First-principles data

H + Rh system (two neutral atoms in free space), lowest state found, impact parameter b = 0, vs. E$_{cm}$ | scalar-relativistic LDA (remark: not checked against measurements) | r$_{min}$ at 1000 eV 0.1903 angstrom | r$_{min}$ at 3000 eV 0.1021 angstrom
bare ruthenium(0001), MoCl5 adsorbed on a full inhibitor layer of pyridine (bound by pyridine → pyridine*; 2.5 per nm²), surface cell area 1.57 nm² | transition-state theory on optB88-vdW//r²SCAN+rVV10 (remark: not checked against measurements; with estimated vibrations) | Arrhenius parameter E$_a$ of molecular desorption at 400 °C 1.56 eV | log10 of the first-order rate constant for molecular desorption in s⁻¹ at 250 °C 3.6 | log10 of the first-order rate constant for molecular desorption in s⁻¹ at 400 °C 6.9 | log10 of the first-order rate constant for molecular desorption in s⁻¹ at 550 °C 9.1
amorphous In-Zn oxide (In:Zn = 1:3), Zn atom (with a share of the trapped electrons; neighbours O at 1.96, 2.00 and 2.15 Å; nearest metal Zn at 2.60 Å; 1.76 Å from the defect) at an O vacancy holding one H (charge -1; as H on metal; the missing O was bonded to 1 In and 3 Zn; nearest metals Zn at 1.5 Å, Zn at 1.8 Å, In at 2.0 Å, Zn at 2.5 Å and Zn at 3.1 Å) | r²SCAN ΔSCF (remark: not checked against measurements; a learned potential made the glass; it may ionize in a larger cell; metals trap two of the electrons, and in HSE06 such forms are almost never as stable as charge +1; without the cell's charged background, about 0.2 eV higher per unit of positive charge) | core-electron binding energy shift ΔCEBE of Zn 2p from the Zn mean in the defect-free film 0.19 eV
a shorted capacitor of polar (Pca21) Hf0.5Zr0.5O2 (001) between Mo-ended MoN(0001) electrodes, 8 cation planes thick, ordered alloy, NiAs-type MoN strained to fit the film, abrupt single-domain model, polarization counted from cubic fluorite, planes counted from the interface that the polarization points away from | r²SCAN+rVV10 (remark: not checked against measurements; the electrode is strained by up to 8.1%) | DOS at the Fermi level in cation layer 1 0.047 per eV per cation | DOS at the Fermi level in cation layer 2 0.0046 per eV per cation | DOS at the Fermi level in cation layer 3 0.00016 per eV per cation | DOS at the Fermi level in cation layer 4 1.3e-05 per eV per cation | DOS at the Fermi level in cation layer 5 4.4e-05 per eV per cation | DOS at the Fermi level in cation layer 6 0.00043 per eV per cation
monoclinic ZrO2 (P21/c), Cl on O's site, charge -1, on the O site with 3 Zr at 2.05 to 2.16 Å, atom: O with 4 Zr at 2.06 to 2.28 Å, 4.4 Å from the defect | r2SCAN meta-GGA | ground-state partial charge on oxygen from Bader analysis -1.34 e | O Bader charge variation ΔQ with respect to the perfect lattice 0.02 e
orthorhombic Hf0.5Zr0.5O2(100) on amorphous Al2O3, Al atom (bonded to 4 O at 1.75 to 1.79 Å; 3.4 Å into the amorphous Al2O3 from the interface) in a stack | HSE06 ΔSCF (remark: atoms' shifts narrowly missed their lab check; one small model of the interface; the alloy is an ordered stand-in; the frozen core made Al's shifts 12% off in test molecules) | core-level shift (CLS) of Al 2p from its mean binding energy at interior sites of the amorphous Al$_2$O$_3$ 0.29 eV
near-interfacial V_O defect containing 2 added H atoms, a-HfO$_2$ on a-In$_3$GaZn$_2$O$_8$, at a depth of 6.4 Å in amorphous In$_3$GaZn$_2$O$_8$ from interface 1 | HSE06 hybrid DFT (remark: one site in one model; a lower structure may be missing; the passivant doesn't stay bonded at the defect; not checked against measurements) | energy change on passivation, atoms exchanged with H$_2$ molecules, Fermi level at midgap of amorphous In$_3$GaZn$_2$O$_8$ (negative if exothermic) -2.77 eV
SiC (polytype 3C, space group F-43m, dopant B, Si-site dopant occupancy 3.12%, concentration 1.5×10²¹ cm⁻³), neutral dopants in a periodic supercell, undoped r2SCAN lattice parameters, without SOC | LAK on r²SCAN geometries (remark: not checked against measurements) | number of mobile holes per impurity atom 1
the gas-phase reaction La(NEt2)3 + NH3 → La(NH2)(NEt2)2 + HNEt2 | transition-state theory on PBE0-D3(BJ) (remark: not checked against measurements; the saddle lies below the separated products; the reactants first form a complex; the barrier from the reactants' complex may be much higher; at the collision or kT/h limit) | log10 of the rate per molecule in s⁻¹ at a co-reactant partial pressure of 100 Pa and 200 °C 7.0
the gas-phase protolysis Cu(iPr-amd) + HCOOH → Cu(HCOO) + HiPr-amd, HiPr-amd: N,N'-diisopropylacetamidine, iPr-amd: N,N'-diisopropylacetamidinate | PBE0-D3(BJ)//ωB97X-D3(BJ) (remark: the same calculation in ωB97M-V missed its lab check on transition metals' reaction enthalpies) | heat of reaction ΔH at 298 K -22.8 kJ mol⁻¹
polar o-ZrO$_2$ co-doped on the cation sublattice with In (12.5%) and Ta (12.5%), 0 GPa, Zr$_{24}$In$_4$Ta$_4$O$_{64}$ quasirandom supercell, single configuration, single domain, 1-axis on the long axis, 3-axis on the polarization vector as defined from cubic fluorite | r²SCAN+rVV10 (remark: not checked against measurements) | piezoelectric coefficient e$_{33}$ -1.83 C m⁻² | piezoelectric coefficient e$_{31}$ -2.45 C m⁻² | piezoelectric coefficient e$_{32}$ -1.92 C m⁻² | piezoelectric coefficient e$_{15}$ -0.35 C m⁻² | piezoelectric coefficient e$_{24}$ 0.67 C m⁻²
IGZO (InGaZnO$_4$) (P2/m), silicon at the gallium position next to the gallium vacancy (Si$_\text{Ga}$–V$_\text{Ga}$), Ga and Zn ordered in rows, charge -1, spin 1/2, about C1 symmetry, nucleus: Zn with 4 O at 1.91 to 2.01 Å, 2.27 Å from the atom with the most spin | DD-PBE0 on HSE06 geometries (remark: this charge is never the stable one; the isotropic part lacks core polarization) | isotropic hyperfine coupling constant of ⁶⁷Zn -29.2 MHz | b(⁶⁷Zn) (hyperfine convention A∥ = a + 2b) 3.50 MHz
Si antisite (Co site, 1.9 Å below the surface) in Co/Si-terminated CoSi$_2$(110) | r²SCAN+rVV10 on rescaled rev-vdW-DF2 geometries (remark: the same calculation in rev-vdW-DF2 missed its lab check on pure metals; metastable, as a structure with a displaced host atom lies lower) | Si-for-Co substitutional energy E$_{subst}$ (reference states: pure solid Si, pure ferromagnetic solid Co) 1.69 eV | segregation energy relative to the equivalent site 3.8 Å below the surface (negative if this site is favored) -0.17 eV
amorphous HfO2, one Ne atom, at one cell's bottleneck, in a ring of 5 Hf and 5 O atoms, centred 0.82 Å from the nearest atom of the undisturbed glass, closest contact Ne to O 2.18 Å | r²SCAN+rVV10 (remark: not checked against measurements; a learned potential made the glass; bonds of the glass change) | permeation barrier (highest point on the lowest-barrier path through the glass, relative to the free gas) 2.04 eV | bottleneck energy of the easiest diffusion path through the glass, relative to the most stable site 1.73 eV | zero-point energy correction to the permeation barrier 0.04 eV
gas-phase dissociative ionization e⁻ + Mo(NtBu)2(NH2)2 → Mo(NtBu)2(NH2) + NH2⁺ + 2 e⁻ | B2GP-PLYP-D3(BJ)//ωB97X-D3(BJ) (remark: not checked against measurements) | 0 K thermochemical limit for the reaction 14.85 eV
IrCl* dissociation to Ir* and Cl* on Ir(111) at a preadsorbed Si coverage of 16.5 nm⁻², supercell area of 1.03 nm² | r²SCAN+rVV10//rev-vdW-DF2 (remark: the same calculation in rev-vdW-DF2 missed its lab check on clean surfaces' barriers; the layer has a lower arrangement that the search missed; the saddle has no imaginary mode on a rigid slab; the surface itself rearranges; counts from the reactant's rearranged layer; the top may be too high, as its layer is in a higher form than the reactant's; the layer is metastable) | transition-state energy relative to that on the clean surface, both referenced to the gas phase -2.49 eV
an O vacancy near the interface of amorphous SiO2 on amorphous InGaZnO4 (model 2), 5.4 Å into the amorphous SiO2 from interface 1, total charge 0, reaction: Si-Si + a free H atom → Si• + H-Si, or a bridge of H | r²SCAN+rVV10 (remark: one path at one site in one model; not checked against measurements) | energy of the final state relative to the neutral site alone and a free H atom -1.12 eV
amorphous In-Ga-Zn oxide (In:Ga:Zn = 5:1:6), In atom (bonded to 5 O; 3.97 Å from the defect) at an O vacancy holding one H (charge +1; as H on metal; the missing O was bonded to 3 In; nearest metals In at 2.1 Å, In at 2.3 Å, In at 2.6 Å, In at 2.9 Å and In at 3.3 Å) | r2SCAN meta-GGA (remark: not checked against measurements; a learned potential made the glass; without the cell's charged background, about 0.2 eV higher per unit of positive charge; with the core hole its sign may differ) | ΔE$_B$(In 1s, initial state) with respect to the pristine-film In average 0.17 eV | initial-state In 1s core-level binding energy shift relative to the same atom in the defect-free structure 0.12 eV
1L-WS$_2$ on polar 1L-CuInP$_2$Se$_6$, 2×2 WS$_2$ on the Cu side of a 1×1 polar layer strained to match, P toward WS$_2$ | rev-vdW-DF2 with spin-orbit coupling (remark: not checked against measurements) | valence band maximum relative to the vacuum above (at Γ in the supercell's folded zone) -5.459 eV | VBM weight on layer 1 from the bottom 100 % | VBM weight on layer 2 from the bottom 0.00 % | E$_C$(supercell Γ) − E$_{vac}$(top) -4.461 eV | layer-projected weight of the conduction band minimum (CBM) on layer 1 from the bottom 96 % | layer-projected weight of the conduction band minimum (CBM) on layer 2 from the bottom 4 %
Ni(EtCp) adsorbed on Ni(111) | rev-vdW-DF2 (remark: this method missed its lab check) | E$_{form}$ (ref. Ni(s), CH$_4$(g), H$_2$(g)) 6.12 eV
MoPt2-type VNi$_2$ | HSE06 hybrid DFT (remark: not checked against measurements; this method has a lower state, which isn't used) | G/A (ballistic) across (111) 1.35 ×10¹⁵ S/m² | ballistic conductance per area, mean over all planes 1.13 ×10¹⁵ S/m²
TiAl (P4/mmm), interstitial N, most stable site, N next to 2 Al and 4 Ti, N taken from N2 gas | r²SCAN+rVV10 on rescaled r²SCAN geometries (remark: not checked against measurements; run without spin, though r2SCAN would give the crystal moments) | E$_{sol}$ (no ZPE) -2.43 eV | ZPE-corrected solution energy (ZPE from r2SCAN) -2.41 eV
bare W(110), inhibitor layer of trichloro(propyl)silane (bound by Si(nPr)Cl3 → SiC3H7* + 3 Cl*), 1.48 nm² cell | rev-vdW-DF2//r²SCAN+rVV10 (remark: r2SCAN+rVV10 missed its lab check on layers' densities and losses) | areal density at saturation (limit: no sites left, or further molecules bound more than 0.9 eV less strongly than the first) 1.3 molecules per nm²
the gas-phase dissociation ZrCpCl2⁺ → ZrCl2 + Cp⁺ | ωB97M-V//ωB97X-D3(BJ) (remark: not checked against measurements) | D(0 K) 6.20 eV